Calculated properties

1. C$_{15}$H$_{18}$FeLiN (space group P$\bar{1}$, #2): r2SCAN+rVV10 m$_{e}$* at 5° from a 4.6 m0, effective mass m$_{n}$* for electrons 17° away from [111] 30 m0, effective mass m$_{n}$* for electrons 9° away from [01$\bar{1}$] 36 m0
2. FeAu$_{2}$ScO$_{6}$ (space group C2/c, #15): r2SCAN+U m$_{e}$* along b 0.46 m0, m$_{e}$* at 6° from a 1.6 m0, effective mass of electrons at an angle of 6° to the normal of the ab plane 16 m0